DFT results

Within PBEsol on r2SCAN geometries, the (111) nanotwin three interplanar spacings thick in indium arsenide (InAs) in F-43m, no. 216 (upper and lower faces combined) is found to have a step in an electron's potential energy across the fault (going towards the cation face) of 0.019 eV.
The four-layer cubic inclusion on (0001) in zinc sulfide (ZnS) in P63mc, no. 186 (upper and lower faces combined) was studied in LDA on r2SCAN geometries, where its step in an electron's potential energy across the fault (going towards the cation face) equals -0.014 eV.